Calculated properties

[r2SCAN+rVV10//rev-vdW-DF2] SiI2N(CH3)2* → SiIN(CH3)2* + I* on the Si-terminated (10-11) surface of hexagonal MoSi2 (remark: not checked against measurements; the surface itself rearranges): reaction energy at infinite separation of the adsorbed species = -1.05 eV
[optB88-vdW//r2SCAN+rVV10] amorphous SiO2 with 4.1 OH per nm², reaction O-H* + HfCp(NMe2)3 → O-Hf(C5H5)(NMe2)2* + HNMe2 (HfCp(NMe2)3 = (cyclopentadienyl)tris(dimethylamido)hafnium) at a full inhibitor layer of pivalic acid (bound by tBuCOOH + OH* → C5H9O2* + H2O; 2.8 per nm²), less one molecule per cell,, 1.45 nm² cell (remark: not checked against measurements; one patch of a glass that a learned potential made; the slab has a lower form): ΔE, separated reactants → adsorbed products = -0.77 eV
[RPBE//rev-vdW-DF2] surface reaction NH2NH_ads → NH2_ads + NH_ads over Rh(211) (remark: not checked against measurements): reaction energy at infinite separation of the adsorbed species = -1.56 eV
[rev-vdW-DF2] the reaction SiF2N(CH3)2* → N(CH3)2* + SiF2* on Si-terminated PtSi(011) (axes b < a < c) (remark: not checked against measurements): reaction energy at infinite separation of the adsorbed species = 0.23 eV